Q: What does WC give for a (100) thin film of titanium disilicide (TiSi$_2$) (thickness t ≈ 7 Å)?
A: The density of states N(E) averaged over approximately E$_F$ ± 0.2 eV is 0.635 states/eV per atom.

Task: estimate the LDA result for a (101) thin film of PdZn (t ≈ 9 Å, outermost Zn atoms replaced with Hg).
Answer: density of states N(E) averaged over approximately E$_F$ ± 0.2 eV 0.274 states/eV per atom

Task: estimate the r²SCAN result for TiWRuCu [P4mm].
Answer: density of states N(E) averaged over approximately E$_F$ ± 0.2 eV 0.613 states/eV per atom and average band velocity magnitude at E$_F$ 3.558 10⁵ m/s

Q: What does r²SCAN give for an ultrathin sheet of 1T-tantalum(IV) sulfide (1L)?
A: The density of states N(E) averaged over approximately E$_F$ ± 0.2 eV is 0.470 states/eV per atom.

Q: What does PBEsol give for the (100) surface of CeCu2Ge2 [I4/mmm] (8.2 Å film)?
A: The density of states N(E) averaged over approximately E$_F$ ± 0.2 eV is 1.833 states/eV per atom, the electron spin polarization in an energy window around E$_F$ is 66.04 % and the largest local magnetic moment (spin contribution) is 0.815 Bohr magnetons.

Q: What does WC give for the (001) facet of nickel monosilicide (NiSi) [Pmmn] (thickness t = 18.7 Å)?
A: The density of states N(E) averaged over approximately E$_F$ ± 0.2 eV is 0.362 states/eV per atom.

Task: estimate the r²SCAN result for Cu$_4$Al$_3$ [C2/m].
Answer: density of states N(E) averaged over approximately E$_F$ ± 0.2 eV 0.231 states/eV per atom

Q: What does PBEsol give for the RbCuBr$_3$(010) surface [Pbcn] (thickness t = 12.2 Å) (remark: not the ground state)?
A: The density of states N(E) averaged over approximately E$_F$ ± 0.2 eV is 0.360 states/eV per atom, the electron spin polarization in an energy window around E$_F$ is -0.74 % and the largest local magnetic moment (spin contribution) is 0.405 Bohr magnetons.